First-principles data

Compound; Space group; System; Method; Remark; Result
2H-WTe₂; -; 2D sheet, 2-layer; HSE06@PBE; -; conduction band minimum below the vacuum level 3.33 eV
Li₃PS₄; I4̄2m, No. 121; (1 0 0) face, 11.2 Å thin film; HSE06@PBE; -; valence band maximum below the vacuum level 6.52 eV
AlInPSb; R3m, No. 160; (112̄0) face, 4.2 Å thin film; GGA-PBEsol; -; γ_surf 0.39 J/m²
WNbS₄; -; 2D sheet; GGA-PBEsol; -; E_vac − E_F 5.94 eV
MgBaLi₂As₂O₈; P3̄, No. 147; -; PBEsol+D3; -; volume 11.9 Å³ per atom
Nb₂BiSbS₄; P3̄m1, No. 164; point defect Cl_S (site 2 of 2), substituted fraction x = 1/16; GGA-PBEsol; doubtful: it includes the strain energy of another functional's geometry; energy of substitution 0.29 eV
Mg4CdO5; I4/m; B substituting for Cd, 1 in 4; PET-OMat-S (machine-learned potential); -; energy of substitution -0.18 eV
Bi2InSbTe6; Pm; sheet, 2 layers; r2SCAN+D3(BJ); -; cleaving energy 0.33 J/m²
SiSn; Imm2; neutral Sn vacancy (site 3 of 3), 30-atom cell, Si-rich; r2SCAN+SOC; doubtful: it includes the strain energy of another functional's geometry; formation energy 2.26 eV
YCl₃; C2/m, No. 12; 2D sheet, 1-layer-thick film; rSCAN; -; conduction band minimum below the vacuum level 3.28 eV
Nb; -; (110) thin film, thickness ~12 Å, Ag replacing the outermost Nb atoms; GGA-PBEsol; -; DOS within ~0.2 eV of E_F 0.976 states/eV per atom
TaNaN₂; R3̄m, No. 166; (112̄0) face, 9.3 Å thin film; revTPSS; -; valence band maximum below the vacuum level 3.77 eV
Pb₅Se₃Te₂; C2/m, No. 12; (1 0 0) face, 6.5 Å thin film; HSE06 hybrid DFT; -; valence band maximum below the vacuum level 4.92 eV
B2 MgSc; Pm-3m; -; GGA-PBEsol; -; enthalpy of formation -0.03 eV atom⁻¹
Zr3Hf3N8; Imm2; neutral Hf vacancy (6-fold site), 28-atom cell; BLYP; -; "calculated largest eigenvalue gap in the neighborhood of the Fermi level 0.793 eV; calculated HOMO-LUMO gap 0.000 eV"
corundum-type Ti2O3; R-3c; (0001) surface, 4.7 Å film; r2SCAN meta-GGA; -; DOS within ~0.2 eV of E_F 0.667 states/eV per atom
GeAsSe; Pnna, No. 52; 2D sheet, 3-layer; HSE06+D3(BJ); -; conduction band minimum below the vacuum level 3.74 eV
Sc3AlN4; R-3m; -; GGA-PBE; -; enthalpy of formation -1.69 eV atom⁻¹
BiSbSTe₂; -; 2D sheet; HSE06 hybrid DFT; -; valence band maximum below the vacuum level 5.54 eV
ZnHgCdTe₃; Imm2, No. 44; -; PET-OMat-S (machine-learned potential); without LO-TO splitting; maximum zone-center phonon frequency (no LO-TO splitting) 164 1/cm
Cs₂TeSe₄; C2/m, No. 12; -; GGA-PBEsol; doubtful; static k value 14.7
Ga₂InAs₃; P3m1, No. 156; point defect C_As (site 5 of 6), substituted fraction x = 1/18; GGA-PBE; -; energy of substitution 2.42 eV
WB; C2/c, No. 15; neutral point defect V_B, B-rich environment, 32 atoms per supercell; DFT-LDA; -; formation energy 0.53 eV
Mg₂Cs₂Br₃I₃; Pm, No. 6; point defect Te_I (site 1 of 3), with 11.1% tellurium; GGA-PBEsol; doubtful; net spin magnetic moment per cell 1 Bohr magnetons
WMoS3Se; Pm; sheet, 1 layer; DFT-LDA; doubtful; conduction band minimum below the vacuum level 4.21 eV
MnNaAs; P4/nmm, No. 129; neutral point defect V_As, pure-element reservoirs, 24-atom supercell; DFT-LDA; doubtful: it includes the strain energy of another functional's geometry; formation energy 3.70 eV
ZrSiO4; F-43m; (110) surface, 11.7 Å film; HSE06@PBE; -; conduction band minimum below the vacuum level 3.94 eV
β-Co; -; (0 0 1) face, 13.9 Å thin film; GGA-PBEsol; -; net magnetic moment μ 1.65 μB/atom
Ti₂ZrHf₂N₅; C2/m, No. 12; neutral point defect Hf_Ti, pure-element reservoirs, 30-atom supercell; RPBE; doubtful: it includes the strain energy of another functional's geometry; formation energy 0.24 eV
Mg₄SSe₃; P6̄m2, No. 187; (112̄0) face, 8.9 Å thin film; PET-OMat-S (machine-learned potential); -; γ_surf 0.40 J/m²
HfO₂; -; (001) thin film, thickness ~10 Å, S replacing the outermost O atoms; GGA-PBEsol; -; "average nearest-neighbor distance 2.137 Å; thickness excluding van der Waals radii 9.931 Å; nearest-neighbor distance between a substituted site and the rest of the film 2.539 Å"
SnGe₂Si₃N₈; Pm, No. 6; -; PET-OMAD-S (machine-learned potential); -; "Voigt–Reuss–Hill shear modulus 75.20 GPa; VRH Young's modulus 193.4 GPa; maximum zone-centre vibrational frequency of the computational cell 977.6 1/cm; Sn₃Si₃N₈–Ge₃Si₃N₈ mixing energy (Pm endmembers as reference) 35.14 meV per atom; Poisson's ratio (Hill) 0.286; theoretical Vickers hardness (H_v, empirical model) 11.36 GPa"